Calculated properties

Crystal  Method  Remark  Substitution energy (Ta taken from solid Ta, Ru returned to solid Ru) [eV]  Segregation energy (from the like site 4.4 Å deep, negative if this site is favored) [eV]
Ru(10-11) slab with a single Ta-for-Ru substitution at 2.3 Å depth  BEEF-vdW on rescaled rev-vdW-DF2 geometries  the same calculation in rev-vdW-DF2 missed its lab check on pure metals  -1.07  -0.27